{"formula": "Cu8Fe2O5(PO4)4", "sg": "C2", "case": "temperature: 300", "xc": "r2SCAN+U", "remark": "without scattering by spins", "average lattice thermal conductivity of the isotopically pure crystal at room temperature (BTE, r2SCAN+U) [W/m·K]": 1.55}